DFT results

intermetallic PtMn2Ni2 (P4/m, tetragonal), superlattice with 1/1 periodicity by GGA-PBEsol => net magnetization 1.7 Bohr magnetons per atom